DFT results

ordered W0.75Mo0.25Se1.75Te0.25 (space group P3m1), neutral Te self-interstitial (Te_{i}), 36-atom cell, from the pure elements | rev-vdW-DF2 (remark: doubtful: the cells may differ in a second way, such as a distortion that only some of them made, so their differences needn't come from the stated change) | defect formation energy: 2.46 eV
CrO3 (chromic anhydride) (space group Ama2), neutral vacancy on the O sublattice (V_{O}) (site 1 of 3), 32-atom cell, O-rich | LDA (remark: doubtful: it includes the strain energy of another functional's geometry) | defect formation energy: 1.61 eV
SnSi4C5 (space group P3m1), neutral Si vacancy (site 2 of 4), 40-atom cell, from the pure elements | PET-OMat-S (machine-learned potential) | defect formation energy: 6.72 eV
TiSTe, neutral vacancy on the Ti sublattice (V_{Ti}) in a sheet, under +1% of biaxial strain in its plane, 36-atom cell, from the pure elements | PBE | defect formation energy: 3.74 eV
W6Mo (space group C2/m), neutral W vacancy (next to 2 Mo and 6 W), 28-atom cell, W-rich | PBEsol | defect formation energy: 3.48 eV
ordered W0.5Mo0.5S1.25Se0.75 (space group P3m1), neutral vacancy on the W sublattice (V_{W}) (next to 6 S), 36-atom cell, from the pure elements | r²SCAN+D3(BJ) | defect formation energy: 5.85 eV
fluorite-type PtSn2, neutral antisite Sn on the Pt sublattice (Sn_{Pt}), 24-atom cell, Sn-rich | PET-OMat-S (machine-learned potential) | defect formation energy: 0.81 eV
ordered In0.375Ga0.25Al0.375N (space group P3m1), neutral antisite Al on the Ga sublattice (Al_{Ga}) (site 2 of 2), 48-atom cell, from the pure elements | PET-OMat-S (machine-learned potential) | defect formation energy: -1.79 eV
ordered Hf0.5Zr0.5Ge0.5Si0.5O4 (space group I-4), neutral antisite Zr on the Hf sublattice (Zr_{Hf}), 48-atom cell, from the pure elements | MACE-MPA-0+D3(BJ) (machine-learned potential) | defect formation energy: 0.52 eV
WSTe (space group P-6m2), neutral antisite W on the Te sublattice (W_{Te}) (site 2 of 2), 36-atom cell, from the pure elements | r²SCAN (remark: doubtful: it includes the strain energy of another functional's geometry) | defect formation energy: 3.79 eV
HAl5O8 (space group P63mc), neutral O vacancy (site 3 of 4), 28-atom cell, from the pure elements | LDA (remark: doubtful: it includes the strain energy of another functional's geometry) | defect formation energy: 7.43 eV
NbMoS4 (space group P-6m2), neutral H in an interstitial position (H_{i}), 24-atom cell, from the pure elements | PBE+D3(BJ) | defect formation energy: -0.46 eV
Li6ZnCl8 (space group Fm-3m), neutral vacancy on the Cl sublattice (V_{Cl}) (6-fold site), 30-atom cell, from the pure elements | PBE | defect formation energy: 4.57 eV
zincblende zinc monosulfide (space group F-43m), neutral Cu in an interstitial position (Cu_{i}), 32-atom cell, Zn-rich | LDA | defect formation energy: 3.12 eV
ordered ZnS0.5Se0.5 (space group P3m1), neutral Cu in an interstitial position (Cu_{i}), under +1% of biaxial strain in the (0001) plane, 36-atom cell, from the pure elements | MS2 (remark: doubtful: it includes the strain energy of another functional's geometry) | defect formation energy: 2.63 eV
Ge4Si (space group C2/m), neutral Ge vacancy (site 2 of 4), 30-atom cell, Ge-rich | LDA (remark: doubtful: it includes the strain energy of another functional's geometry) | defect formation energy: 2.68 eV